We ran MACE-MPA-0 (machine-learned potential) on a neutral boron vacancy defect (Vac(B)) (site 1 of 2) in Al3B4ErO12 (R32) (40 atoms per supercell, pure elements as reference) and found that its ΔEf is 10.8 eV.